a-InGaZnO₄ (cooling rate 3 K/ps), In atom (neighbours O at 2.05, 2.12, 2.18, 2.19 and 2.22 Å; nearest metal Zn at 3.06 Å; 4.6 Å from the defect) at an O vacancy holding one H (charge 0; as H on metal; the missing O was bonded to 3 In; nearest metals In at 2.1 Å, In at 2.1 Å, In at 2.2 Å, Zn at 2.9 Å and Ga at 3.5 Å)
functional: HSE06 on r2SCAN geometries
remark: a learned potential made the glass; it may ionize in a larger cell; this form is never the stable one in HSE06
s-projected atomic spin population (PAW sphere): 0.006 electrons
α minus β p-electron population in the atom's PAW sphere: 0.004 electrons
local d spin magnetization in the PAW sphere: 0.001 electrons